Computed values

Compound & Theory & Remark & E$_{FS}$(CH$_{4}$ dissociation, adjacent fragments, r²SCAN) [eV] \\
\hline
chalcopyrite lithium indium telluride(110) surface & DFT (r2SCAN) & on (110), nearest to In and Te & 1.00 \\
CsCl-type iron rhodium(110) surface & DFT (r2SCAN) & on (110), C next to Fe, H to Fe and Rh & 0.33 \\